Computed values

- the gas-phase dissociation InH2Ph⁻ → InHPh⁻ + H: ωB97M-V//ωB97X-D3(BJ) (remark: not checked against measurements) dissociation energy at 0 K 2.12 eV
- removal of one neutral chlorine atom from gaseous SnH$_{3}$Cl⁻ to leave SnH$_{3}$⁻: ωB97M-V//ωB97X-D3(BJ) (remark: not checked against measurements) dissociation energy at 0 K 2.65 eV
- gas-phase dissociation Ta(NtBu)(OH)3⁻ → Ta(OH)3⁻ + NtBu: ωB97M-V//ωB97X-D3(BJ) (remark: not checked against measurements; the ion is at best metastable) dissociation energy at 0 K 5.53 eV
- gas-phase dissociation B(OiPr)2⁻ → B(OiPr) + OiPr⁻: ωB97M-V//ωB97X-D3(BJ) (remark: not checked against measurements) dissociation energy at 0 K 2.38 eV
- gas-phase dissociation RuH4⁺ (rearranged) → RuH3⁺ (rearranged) + H: ωB97M-V//ωB97X-D3(BJ) (remark: not checked against measurements) dissociation energy at 0 K 2.76 eV
- gas-phase dissociation InMePh⁻ → InPh + CH3⁻: ωB97M-V//ωB97X-D3(BJ) (remark: not checked against measurements) dissociation energy at 0 K 2.58 eV
- NH$_{2}$ elimination from gaseous SnCl$_{3}$(NH$_{2}$)⁺ yielding SnCl$_{3}$⁺: ωB97M-V//ωB97X-D3(BJ) (remark: not checked against measurements) dissociation energy at 0 K 1.99 eV
- loss of Cl⁺ from gas-phase GaCl$_{2}$(AsH$_{3}$)⁺ leaving neutral GaCl(AsH$_{3}$): ωB97M-V//ωB97X-D3(BJ) (remark: not checked against measurements) dissociation energy at 0 K 8.41 eV